Calculated properties

Q: What does DFT-r2SCAN give for an O atom (bonded to 3 In and 1 Zn; 3.52 Å from the defect) at interstitial H (charge -1; as a hydroxyl; nearest metals Zn at 2.6 Å, Zn at 2.7 Å, In at 2.7 Å, Ga at 3.1 Å and Ga at 3.3 Å) in InGaZnO₄ in the amorphous state (remark: such values missed their lab check; a learned potential made the glass; metals trap two of the electrons, and in HSE06 such forms are almost never as stable as charge +1; includes a lasting rearrangement of the glass)?
A: The ¹⁷O quadrupole coupling C_Q (eQV_zz/h) is 2.00 MHz and the EFG asymmetry parameter η is 0.42.